We ran DFT (PBE) on NbMoCN (space group P3m1) and found that its volume is 10.9 Å³ per atom.